formula & symmetry & case & method & remark & transition level above valence band (+3/+2) [eV] & transition level below conduction band (+3/+2) [eV] & transition level above valence band (+2/0) [eV] & transition level below conduction band (+2/0) [eV] \\
\hline
monoclinic La$_4$N$_2$Se$_3$ & No. 15 & La self-interstitial & r²SCAN+rVV10 with HSE06 band edges & further charges may be stable & 1.88 & 0.51 & 2.27 & 0.11 \\